DFT results

When PdGa2 [I4/mcm] is calculated with PET-MAD-S 1.6 (machine-learned potential) (remark: without LO-TO splitting), the top optical phonon is 254 cm⁻¹. When Si2CGe [P3m1] is calculated with r2SCAN, the density of states within about 0.2 eV of the Fermi level is 0.180 states/eV per atom and the mean Fermi velocity is 4.721 10⁵ m/s. When Sc2TaNbO8 [Pnc2] is calculated with MACE-MPA-0 (machine-learned potential), the volume is 11.9 Å³ per atom. When β-FeB (ISPIN = 1) is calculated with revPBE, the density of states within about 0.2 eV of the Fermi level is 1.394 states/eV per atom and the energy relative to the ferromagnetic start is 170.3 meV per Fe atom.